First-principles data

HSE06 (partly with r²SCAN force constants) + T-matrix predicts that a Cu<sub>C</sub> center in 4H-SiC (polytype 4H, site C(k), defect charge +3, Cu off-site after relaxation) (remark: not checked against measurements; the defect's scattering is probably a little low; a charged defect's resonance can depend on the cell's size; from a small supercell, whose images affect the defect strongly) has a lowest resonant phonon-scattering frequency, sharp or broad, from the scattering phase shifts of 2.8 THz. r²SCAN + T-matrix predicts that a Hf<sub>Si</sub> center in β-Si<sub>3</sub>N<sub>4</sub> (P6<sub>3</sub>/m, No. 176) (charge state -2) (remark: not checked against measurements; the defect's scattering is probably a little low; a charged defect's resonance can depend on the cell's size; this method makes the pure crystal's conductivity far too high) has a lowest resonant phonon-scattering frequency, sharp or broad, from the scattering phase shifts of 3.1 THz. PBEsol (partly with r²SCAN force constants) + T-matrix gives a Co<sub>i</sub> center in 2H-AlN (+1 charge state with 2 unpaired e⁻) (remark: not checked against measurements; the defect's scattering is probably a little low; a charged defect's resonance can depend on the cell's size; leaves out scattering by the defect's spin or reorientation) a lowest resonant phonon-scattering frequency, sharp or broad, from the scattering phase shifts of 4.0 THz. PBEsol (partly with r²SCAN force constants) + T-matrix gives a Li<sub>C</sub> center in diamond (C) (q = +1, 2S = 2, with off-center relaxation of Li) (remark: not checked against measurements; leaves out scattering by the defect's spin or reorientation; from a small supercell, whose images affect the defect strongly; rough, as a distortion around the defect is nearly unstable) a lowest resonant phonon-scattering frequency, sharp or broad, from the scattering phase shifts of 7.1 THz.